DFT results

| crystal | space group | functional | density of states within about 0.4 eV of the Fermi energy [states/eV per atom] |
|---|---|---|---|
| OsPtO4 | Cmmm | DFT-PBE | 0.520 |